tetragonal RuCuBaYO5 (P4mm), biaxially strained by +0.8% in the (001) plane; PET-OMat-S (machine-learned potential); cell volume per atom: 13.4 Å^3/atom